{"compound": "ZrMgN₂", "space_group": "I4₁/amd", "method": "derived from a search for surface states (r²SCAN)", "remark": "may differ on a face or cut of like energy", "bulk bandgap retention at the surface with a semilocal functional [%]": 67}
{"compound": "AgDyTe₂", "space_group": "P4̄2₁m", "method": "derived from a search for surface states (r²SCAN)", "remark": "4f levels left out", "bulk bandgap retention at the surface with a semilocal functional [%]": 100}
{"compound": "8H-SiC", "space_group": "P63mc", "method": "derived from a search for surface states (r²SCAN)", "bulk bandgap retention at the surface with a semilocal functional [%]": 44}
{"compound": "Sr2ZnMoO6", "space_group": "P21/c", "method": "derived from a search for surface states (r²SCAN)", "remark": "may differ on a face or cut of like energy", "bulk bandgap retention at the surface with a semilocal functional [%]": 84}